{"formula": "AlAs", "case": "hydrogen interstitial defect complexed with a hydrogen interstitial defect, charge state 0, near-D2d symmetry", "xc": "r²SCAN", "bond length H-H (at the defect, 64-site cell, one k-point) [Å]": 0.759, "net spin moment [μB]": 0}
{"formula": "GaSb", "case": "hydrogen interstitial defect complexed with a hydrogen interstitial defect, q = 0, point group C1, approximately Cs", "xc": "r²SCAN", "bond length H-H (at the defect, 64-site cell, one k-point) [Å]": 0.753, "net spin moment [μB]": 0}